Q: What does r2SCAN+SOC give for LaPd4In2 (I4/mmm, no. 139)?
A: The ΔEf is -0.76 eV/atom.

Task: estimate the DFT (PBEsol) result for ordered KMgAs0.5Sb0.5 (P4mm, no. 99).
Answer: ΔEf -0.62 eV/atom

Q: What does hybrid DFT (HSE06) give for ordered Ta5Mo0.5W0.5 (C2/m, no. 12)?
A: The ΔEf is -0.04 eV/atom.

Q: What does hybrid DFT (HSE06) give for Ca2BiSb2 (Immm)?
A: The ΔEf is -0.76 eV/atom.

Task: estimate the optB88-vdW result for ordered TlAuSe1.5S0.5 (Amm2, no. 38) (remark: doubtful: it includes the strain energy of another functional's geometry).
Answer: ΔEf -0.22 eV/atom

Task: estimate the DFT (r2SCAN) result for Sc3PdC (I4/mcm, no. 140).
Answer: ΔEf -0.72 eV/atom

Q: What does DFT (PBEsol) give for Zr2As2O (C2/m)?
A: The ΔEf is -1.59 eV/atom.

Task: estimate the MACE-MPA-0 (machine-learned potential) result for BaSrPdO2Se (I4/mmm, no. 139).
Answer: ΔEf -1.72 eV/atom